Computed values

| Crystal | System | Method | Remark | Isotropic ²⁹Si hyperfine coupling a [MHz] | Axial ²⁹Si hyperfine coupling b (A∥ = a + 2b) [MHz] |
|---|---|---|---|---|---|
| c-silicon | Zn–Zn defect pair (ZnSi–ZnSi), charge -1, spin 1/2, about C2h symmetry, nucleus: Si with 4 Si at 2.35 to 2.36 Å, 3.81 Å from the atom with the most spin, mean of 4 alike | r²SCAN on HSE06 geometries | probably depends on the cell's size; the isotropic part lacks core polarization | -7.02 | -2.50 |